{"compound": "GaIn2RbI4", "space_group": "P2/m", "method": "r²SCAN", "remark": "doubtful", "hole mass (harmonic mean over directions) [m_e]": 0.338}